Formula & Symmetry & System & Theory & Remark & Result \\
\hline
Ta-Mo compound Ta$_{3}$Mo & Fm$\bar{3}$m & neutral Mo$_\text{Ta}$ defect (next to 4 Mo and 4 Ta), Ta-rich limit, 32-atom supercell & DFT-PBEsol & - & defect formation enthalpy ΔH$_{f}$ 0.10 eV \\
beryllium mercury sulfide BeHg$_{3}$S$_{4}$ & I$\bar{4}$2m & Ag$_\text{Hg}$ defect (site 1 of 2), 1 of 24 replaced & DFT-PBEsol & doubtful: the moment doesn't fit the electron count, so bands are partly filled on this k-mesh & calculated maximum bandgap in the neighbourhood of the Fermi energy 0.428 eV; calculated ε(lowest unoccupied) − ε(highest occupied) 0.000 eV \\
Ca-La compound CaLa & P4/nmm & - & MACE-MPA-0 (machine-learned potential) & - & cell volume per atom 39.7 Å^3/atom \\
Cs2PtIClBr2 & Pm & - & r2SCAN0 & - & ΔH$_{mix}$ relative to Cs$_{2}$PtCl$_{2}$Br$_{2}$ (Pmm2) and Cs$_{2}$PtI$_{2}$Br$_{2}$ (Pmm2) 0.658 meV per atom \\